First-principles data

Within GGA-PBEsol, the (11-20) face of Ge1 N2 Zn1 [R3m, rhombohedral] (6.4-Å-thick slab) is found to have an ionization potential of 5.68 eV.

A film with its surfaces parallel to the (010) planes of Al3 Cu2 (~9 Å slab cut parallel to {331} of the cubic parent structure, with Mg occupying the outermost Al sites) was studied in RPBE, where its density of states within about 0.2 eV of the Fermi energy equals 0.411 states/eV per atom.

Ag substituting for Cu in Al2Cu [P-3m1] (1 in 9) was studied in DFT-LDA (remark: doubtful), where its density of states within about 0.4 eV of the Fermi energy equals 0.258 states/eV per atom.

The (11-20) face of Al1 Ga1 N1 P1 [P3m1, trigonal] (6.9-Å-thick slab) was studied in GGA-PBEsol, where its γ_surf equals 0.46 J/m².

Within GGA-PBE, Zr3O [R-3c] is found to have a density of states within about 0.4 eV of the Fermi energy of 0.623 states/eV per atom.

A neutral missing Hf atom in Ge1 Hf1 O8 Si1 Zr1 [I-4, tetragonal] (48-atom host supercell, chemical potentials taken from the elemental phases) was studied in MACE-MPA-0+D3(BJ) (machine-learned potential), where its formation energy E_f equals 17.18 eV.

Within GGA-PBEsol, C4 Pd1 Pt1 Rb4 [P-3m1, trigonal] is found to have an E_f of 0.02 eV/atom.

Within WC, a neutral missing P atom (site 2 of 4) in Al2 As1 Ga1 P2 [P1, triclinic] (24-atom host supercell, chemical potentials taken from the elemental phases) (remark: doubtful: it includes the strain energy of another functional's geometry) is found to have a formation energy E_f of 3.71 eV.

S [P4/mmm, tetragonal] was studied in GGA-PBEsol, where its density of states within about 0.4 eV of the Fermi energy equals 0.493 states/eV per atom.

Within r²SCAN, the (1 0 0) face of stishovite (SiO2) (19.0-Å-thick slab) (remark: doubtful: it includes the strain energy of another functional's geometry) is found to have a γ_surf of 1.38 J/m². In experiments on SiO2 (amorphous, fused silica), the mean surface energy is 0.3 J/m² (approximate, solid-vapour).

Within HSE06@PBE, MgZnI4 [P2/m] is found to have a calculated smallest valence-to-conduction band gap at the same k-point of 3.288 eV.

Within GGA-PBE, a neutral missing In atom (4-fold site) in In3 Te4 [Fd-3m, cubic] (28 atoms per supercell) (remark: doubtful) is found to have a density of states within about 0.4 eV of the Fermi energy of 0.159 states/eV per atom.